First-principles data

Task: estimate the DFT-r2SCAN result for NaB3C (P4/mbm, tetragonal).
Answer: volume 9.2 Å³/atom

Q: What does DFT-r2SCAN give for MgTiV2N4 (Pnnm, orthorhombic)?
A: The volume is 8.9 Å³/atom.

Q: What does DFT-r2SCAN give for WMoC (Pna21)?
A: The volume is 12.4 Å³/atom.

Q: What does r2SCAN+rVV10 give for ZrTc2Te (Fm-3m, cubic)?
A: The volume is 16.8 Å³/atom.

Task: estimate the DFT-r2SCAN result for BaPdSb (Pnma, orthorhombic) (non-spin-polarized).
Answer: volume 27.1 Å³/atom

Task: estimate the DFT-r2SCAN result for Li2AgLuCl6 (C2/m, monoclinic).
Answer: volume 23.1 Å³/atom

Q: What does DFT-r2SCAN give for Au2In (Pnma, orthorhombic)?
A: The volume is 19.5 Å³/atom.

Q: What does r2SCAN+U+rVV10 give for Mn2(PO4)(OH)·5H2O (P1, triclinic)?
A: The volume is 8.6 Å³/atom.

Q: What does r2SCAN+rVV10 give for TlNO2 (P3_121, trigonal)?
A: The volume is 15.7 Å³/atom.

Q: What does DFT-r2SCAN give for V2OTe2 (I4/mmm, tetragonal)?
A: The volume is 22.6 Å³/atom.

Task: estimate the HSEsol result for ordered BiI0.5Br0.5 (C2/m, monoclinic).
Answer: volume 36.9 Å³/atom

Task: estimate the HSEsol result for Cs2BeTeS (Ima2, orthorhombic).
Answer: volume 34.0 Å³/atom

Task: estimate the DFT-PBE result for TmFeNi3B4 (Pmm2, orthorhombic).
Answer: volume 9.8 Å³/atom

Task: estimate the r2SCAN+U+rVV10 result for CsMoCl3 (C2/c, monoclinic).
Answer: volume 29.7 Å³/atom

Task: estimate the HSEsol result for Mg2BeP2 (P21/c).
Answer: volume 16.6 Å³/atom

Q: What does DFT-r2SCAN give for trigonal Ti2C (R-3m, rhombohedral)?
A: The volume is 13.2 Å³/atom.

Task: estimate the r2SCAN+rVV10 result for ZrOSe (P4/nmm, tetragonal).
Answer: volume 17.0 Å³/atom

Task: estimate the r2SCAN+rVV10 result for AgRhF6 (R-3).
Answer: volume 12.8 Å³/atom

Q: What does r2SCAN+U give for TlMoF4 (I4_1md, tetragonal)?
A: The volume is 17.8 Å³/atom.

Q: What does DFT-r2SCAN give for Sc2MnPt (Fm-3m, cubic)?
A: The volume is 18.3 Å³/atom.

Task: estimate the HSEsol result for ordered In0.5Al0.5Sb (I-42d, tetragonal).
Answer: volume 31.1 Å³/atom

Q: What does r2SCAN+rVV10 give for LaPtAu (P4/nmm, tetragonal)?
A: The volume is 22.3 Å³/atom.

Q: What does DFT-r2SCAN give for Li2WReO6 (R3)?
A: The volume is 10.2 Å³/atom.

Task: estimate the r2SCANh result for Ag2BeS2 (Ibam, orthorhombic).
Answer: volume 17.3 Å³/atom